[DFT-r2SCAN] calcium oxide CaO2 [C2/c]: principal EFG component Vzz at the Ca site = 0.92 ×10²¹ V/m², asymmetry parameter of the electric field gradient at Ca = 0.51, modulus of the calcium nuclear quadrupole coupling e²Qq/h = 0.910 MHz, highest nuclear quadrupole resonance frequency of calcium = 0.190 MHz, principal EFG component Vzz at the O site = 29.5 ×10²¹ V/m², asymmetry parameter of the electric field gradient at O = 0.08
[DFT-r2SCAN] hafnium chromium germanide HfCr3Ge2 [P63/mmc]: CIELAB lightness L* = 78, color coordinate a* = 1, b* (CIELAB color) = 2, C* = 3
[DFT-r2SCAN] TiFePd2 intermetallic [P4/mmm] (remark: metallic, and in good metals electrons carry most of the heat): Pugh ratio (K/G) = 2.02, vl = 5.57 km s⁻¹, speed of sound (transverse waves) = 3.04 km s⁻¹, average sound speed v_avg = 3.40 km s⁻¹, ΘD = 417 K, κ_min = 1.1 W m⁻¹ K⁻¹
[r2SCAN+rVV10] thallium gold iodide TlAuI6 [P-1]: electron mass 20° off the [1−11] direction = 0.27 m₀, electron mass 4° off the [10−1] direction = 0.53 m₀, electron mass 30° off the [111] direction = 3.7 m₀
[DFT-HSE06] C6H9ClN4O5 [P-1]: computed minimum direct energy gap = 4.42 eV, computed electronic band gap Eg with SOC included = 4.42 eV
[DFT-r2SCAN] Ba4MgSi2N6 [Fddd]: electron band mass = 0.84 m₀
[DFT-r2SCAN] MnRh2IrS8 [P2/m]: cell volume per atom = 15.7 Å3/atom
[r2SCAN+rVV10] actinium protactinium hafnium sulfide AcPaHfS6 [P-31c]: Ac 6d orbital occupancy per atom = 1.5, Ac 5f orbital occupancy per atom = 0.5, Ac 5f-band center vs. VBM (occupied states) = -2.61 eV, Pa 6d orbital occupancy per atom = 2.7, Pa 5f orbital occupancy per atom = 1.7, Pa 5f-band center vs. VBM (occupied states) = -0.97 eV
[DFT-r2SCAN] yttrium scandium hafnium nitride Y2ScHfN4 [P2/m]: reflectance at a wavelength of 450 nm = 20 %, reflectance at a wavelength of 550 nm = 9 %, reflectance at a wavelength of 633 nm = 1 %, reflectance at a wavelength of 650 nm = 3 %
[DFT-r2SCAN] V4WRu5 intermetallic [P4/mmm]: position of the reflectivity dip = 600 nm, reflectance R(λ_dip) = 59 %
[DFT-r2SCAN] platinum tin germanide Pt4SnGe [C2/c]: interband contribution to ε2 at 0.5 eV = 52, interband contribution to ε2 at 0.75 eV = 42, interband contribution to ε2 at 1 eV = 35, interband contribution to ε2 at 1.25 eV = 30, interband contribution to ε2 at 1.5 eV = 28, interband contribution to ε2 at 2 eV = 20
[DFT-r2SCAN] La3Ni2Cu9 intermetallic [Immm]: hyperbolic window width = 0.00 eV, absorptive part ε2 of the interband dielectric function averaged from 800 to 2500 nm = 43
[DFT-r2SCAN] potassium thorium molybdenum oxide K8ThMo6O24 [P-1]: me* at 11° from a = 17 m₀, me* at 20° from the (010) plane normal = 33 m₀
[DFT-r2SCAN] Li5Pt2H9 [I4/mcm]: conduction-band density-of-states effective mass = 0.43 m₀, electron effective density of states (Nc) at 300 K = 7e+18 cm⁻³, energy separation to the next conduction band = 2.90 eV, hole effective mass = 1.5 m₀, hole density-of-states effective mass = 2.3 m₀, Nv at 300 K = 8.7e+19 cm⁻³
[DFT-r2SCAN] CaPtIn3 intermetallic [I4mm]: principal EFG component Vzz at the Ca site = 2.84 ×10²¹ V/m², asymmetry parameter of the electric field gradient at Ca = 0.00, modulus of the calcium nuclear quadrupole coupling e²Qq/h = 2.80 MHz, highest nuclear quadrupole resonance frequency of calcium = 0.600 MHz
[r2SCAN with spin–orbit coupling] face-centered cubic Pd: spin magnetization = 0.37 T
[DFT-r2SCAN] barium silver gold germanide Ba2AgAu3Ge4 [P-4m2]: ωp = 4.50 eV, root mean square (RMS) electron velocity on the Fermi surface = 6.54 ×10⁵ m/s, interconnect figure of merit ρλ = 16.7 ×10⁻¹⁶ Ω m², minimum unscreened plasma frequency = 3.27 eV, ωp,max = 5.00 eV, best-axis ρλ = 13.2 ×10⁻¹⁶ Ω m²
[DFT-r2SCAN] Ba2Pd4Si3 [Cmce]: nearest-neighbour Pd–Si distance = 2.48 Å, nearest-neighbour Ba–Pd distance = 3.11 Å
[r2SCAN with spin–orbit coupling] C15H9F5N2O3 [P-1]: energy separation of the spin-split valence bands = 0.00 meV, coefficient α of the SOC-induced valence-band spin splitting = 0.00 eV Å, SOC-induced conduction-band spin splitting = 0.00 meV, conduction-band spin-splitting constant α = 0.00 eV Å
[DFT-r2SCAN] barium platinum titanium oxide Ba2PtTiO6 [Fm-3m]: O 2p orbital occupancy per atom = 5.1, O 2p-band center vs. VBM (occupied states) = -2.90 eV
[DFT-r2SCAN] gadolinium tungsten oxide Gd2W2O9 [Cmcm], Mössbauer hyperfine parameters of 155Gd: average Mössbauer isomer shift (IS) referenced to a source in a matrix of SmPd3 = 0.60 mm/s
[DFT-HSE06] CuC3NH4I [P-1]: computed energy gap = 2.03 eV
[DFT-r2SCAN] MnNiAu intermetallic [Cmcm]: bulk modulus B0 = 147 GPa
[DFT-r2SCAN] K2Sn(BO3)2 [R-3m]: linear pressure coefficient of Eg = 42.4 meV/GPa, computed slope of Eg versus the natural logarithm of volume = -2.83 eV, computed volume deformation potential of the minimum direct band gap = -2.83 eV, bulk modulus = 66.7 GPa